DFT results

DFT-r2SCAN run on Na2Mg3Br8 in R-3m, (0001) surface finished: ionization potential (IP) = 5.80 eV
DFT-r2SCAN run on chalcopyrite BeSnAs₂, (110)-oriented surface finished: ionization potential (IP) = 5.15 eV
r²SCAN+rVV10 run on Mg₅CdS₆ in C2/m, #12, (101̄)-oriented surface finished: ionization potential (IP) = 5.51 eV
DFT-r2SCAN run on antiperovskite Ca3PbO in Pm-3m, (110) surface finished: ionization potential (IP) = 1.90 eV
r²SCAN+rVV10 run on Zn₅TeSe₄ in I4̄, #82, (120)-oriented surface finished: ionization potential (IP) = 5.81 eV
DFT-r2SCAN run on LaAgO₂ in R3̄m, #166, (011̄2)-oriented surface finished: ionization potential (IP) = 4.80 eV
DFT-r2SCAN run on LiGaO2 in Pna21, (010) surface finished: ionization potential (IP) = 6.60 eV
DFT-r2SCAN run on KTiIO₆ in P312, #149, (0001)-oriented surface finished: ionization potential (IP) = 5.61 eV